DFT results

formula  space group  system  theory  result
monoclinic MnCdZn2O4  Pm  at the lattice parameters of MgCdZn2O4  DFT (PBE)  avg. NN distance rNN 2.021 Å; ⟨d⟩ from the Mn site to its 4 NNs 2.010 Å
In4PAs2Sb  Pm  -3% uniaxial strain along [010], other dimensions held  DFT-LDA  avg. NN distance rNN 2.576 Å; shortest In nearest-neighbour distance 2.530 Å; maximum first-shell In–neighbour separation r_max 2.747 Å